PBEsol on HSE06 geometries gives a substitutional K impurity at the Ga site (K_Ga) in wurtzite GaN (charge +1, spin 3/2, about Cs symmetry, nucleus: K with 5 N at 2.36 to 3.20 Å, part of the defect, 2.36 Å from the atom with the most spin) (remark: a state with opposed spins is lower; the ground state is unsure) an e²qQ/h of ³⁹K of -0.93 MHz and a Voronoi spin population of the atom of 0.110 electrons.